formula  symmetry  case  method  E(ε) − E(0) [meV atom⁻¹]  average in-plane stress (σxx + σyy)/2 (tensile > 0) [GPa]
NaH  Fm-3m  -1% biaxial strain in the (001) plane  PBE+D3(BJ)  0.411  -0.655
Rb2N2O3Se2S  Pm, monoclinic  (001) biaxial strain, ε = +0.8%  MACE-MPA-0+D3(BJ) (machine-learned potential)  0.242  0.197